[DFT-r2SCAN] a-InGaZnO4, O atom (bonded to 1 Ga and 3 Zn; 3.41 Å from the defect) at interstitial H (charge +1; as a hydroxyl; nearest metals Zn at 2.3 Å, Ga at 2.4 Å, Zn at 2.8 Å, In at 3.0 Å and Ga at 3.1 Å) (remark: such values missed their lab check; a learned potential made the glass; the structure isn't a minimum in HSE06; includes a lasting rearrangement of the glass): ¹⁷O quadrupolar coupling constant C_Q = 2.81 MHz, η (EFG) = 0.53